Computed values

| formula | theory | nearest-neighbour distance to Os at the foot of the step [angstrom] | Bader charge at the foot of the step [e] | absolute Hirshfeld spin magnetic moment at the base of the step [Bohr magnetons] |
|---|---|---|---|---|
| one Mn adatom at the A step of Os(0001), the step with a square microfacet | r2SCAN+rVV10 | 2.61 | 0.73 | 4.16 |